Calculated properties

## •Si≡(Ge,O,Si) dangling bond near the interface of the HfO2/SiO2/Si0.5Ge0.5(001) stack with the Si0.5Ge0.5 strained to Si, 0.4 Å into the Si0.5Ge0.5 from interface 4, the lower (001) face of Si0.5Ge0.5 against SiO2, total charge 0, reaction: Si• + H2O → Si-OH + H
r2SCAN+rVV10 results
remark: one path at one site in one model; the released atom ends up bonded, not free; not checked against measurements
reaction energy (final less initial state): -0.20 eV

## amorphous mixed oxide of indium, gallium and zinc in the atomic proportions 2:3:1, O atom (bonded to 2 In and 1 Ga; 3.09 Å from the defect) at an O vacancy (charge +2; the missing O was bonded to 2 In and 2 Ga; nearest metals Ga at 2.4 Å, In at 2.5 Å, Ga at 2.6 Å, In at 2.9 Å and In at 3.6 Å)
DFT (r2SCAN) results
remark: such values missed their lab check; a learned potential made the glass
quadrupole coupling C_Q of ¹⁷O: 4.52 MHz
field-gradient asymmetry η: 0.66